{"compound": "Fe8Zn", "space_group": "I4/mmm", "system": "(100) surface, 8.4 Å film", "method": "r2SCAN meta-GGA", "work function φ [eV]": 3.84}
{"compound": "(100)-oriented AlFe2B2 surface", "space_group": "P4/mbm, #127", "system": "8.3 Å thick film", "method": "GGA-PBEsol", "work function φ [eV]": 4.97}